| formula | system | theory | remark | result |
|---|---|---|---|---|
| amorphous gallium zinc oxide (1:2 Ga:Zn) with one O replaced by F | at an O site originally bonded to Ga at 1.83 Å, Ga at 1.85 Å, Zn at 1.99 Å | HISS | a learned potential made the glass; not checked against measurements; one site in one model; one of its charges may have a lower form; includes a lasting rearrangement of the glass | transition level below conduction band (+1/-1) -0.32 eV |
| substitutional Hf on the N site (Hf_N) in freestanding monolayer h-BN | - | HSE | the conduction band edge is a weakly bound state; such values missed their lab check | transition level below conduction band (+2/+1) 6.81 eV |
| O_i defect in amorphous Ga-Zn oxide, cation ratio Ga:Zn = 2:1 | at a site where it rests at charge 0 as a peroxide ion, with O bonded to Ga at 1.95 Å, Zn at 2.03 Å, Ga at 2.03 Å, and O bonded to Ga at 1.99 Å, Zn at 2.22 Å | r²SCAN | a learned potential made the glass; not checked against measurements, and a related check on crystals missed; the RPA puts such levels lower in energy; one site in one model; includes a lasting rearrangement of the glass | transition level below conduction band (0/-2) 1.49 eV |
| amorphous gallium zinc oxide (5:1 Ga:Zn) with one O replaced by Cl | at an O site originally bonded to Ga at 1.85 Å, Ga at 1.85 Å, Ga at 1.89 Å | HSE | a learned potential made the glass; not checked against measurements; one site in one model; the ion has left its site, so it's more like an interstitial near a neutral vacancy; a lower form of another sort isn't counted | transition level below conduction band (+1/-1) 0.33 eV |